Calculated properties

r2SCAN predicts that RuPt6Ni (space group P4/mmm) has a volume of 14.7 Å³ per atom.
mBEEF gives a nanosheet of molybdenum(IV) telluride (biaxially strained in plane by +3.2%) (remark: doubtful: the average over energy may be far from the value at the Fermi level itself, and can even change the other way) a density of states N(E) averaged over approximately E_F ± 0.2 eV of 0.150 states/eV per atom.
HSE06 gives Al5 Co1 Ni1 Ta1 (space group Pmm2) a B_0 of 147 GPa.
r2SCAN predicts that Co2Ni3Al4 (space group Pmmm) has a total magnetic moment per atom of 0.51 μ_B/atom.
r2SCAN+D3(BJ) predicts that TaCoTe2 (space group P21/c) (at 3 GPa) has a density of states N(E) averaged over approximately E_F ± 0.4 eV of 0.687 states/eV per atom.
LAK gives Pb4Hf3O10 (space group I4/mmm) an electron effective mass m* of 0.43 mₑ.
PET-MAD-S 1.6 (machine-learned potential) predicts that As4 Hf2 Ta3 (space group Cm) has a lowest q = 0 optical phonon frequency ν_opt (minus sign if imaginary) of 78.45 1/cm.
r2SCAN gives Fe4 Re1 Y1 (space group F-43m) a formation enthalpy of 0.20 eV per atom.
r2SCAN gives Co3 Rh1 Ti4 (space group P4/mmm) a calculated bandgap of 0.00 eV.
PBEsol+U+SOC predicts that Bi1 Gd2 O2 (space group I4/mmm) has a total magnetic moment per atom of 2.79 μ_B/atom.
TM predicts that Pt1 Se2 Te2 V1 (space group Cm) (parallel (FM) spin order) has a density of states N(E) averaged over approximately E_F ± 0.4 eV of 0.428 states/eV per atom, a spin polarisation in the vicinity of the Fermi level of 35.88 % and a largest local spin magnetic moment μ_spin of 1.174 Bohr magnetons.
WC gives Ca2 Re1 Rh3 (space group R-3m) a density of states N(E) averaged over approximately E_F ± 0.2 eV of 0.532 states/eV per atom.
r2SCAN+D3(BJ) gives Ag1 O7 S2 Ta1 (space group Cmcm) a calculated bandgap of 2.54 eV.
GW (G₀W₀@PBE) gives Al2 Ga1 O6 Sc1 (space group P-3m1) a calculated min. direct gap of 5.425 eV.
r2SCAN predicts that Al2 As3 Ga4 P3 (space group Pm) (uniaxially strained by +2.4% along [100]) has a hole effective mass (harmonic mean over directions) of 0.205 mₑ, an elastic strain energy of 5.030 meV/atom and a uniaxial tensile stress (negative in compression) of 3.141 GPa.
PBEsol predicts that Ni2 Si2 Ta1 (space group I4/mmm) has a lowest q = 0 optical phonon frequency ν_opt (minus sign if imaginary) of 135.7 1/cm.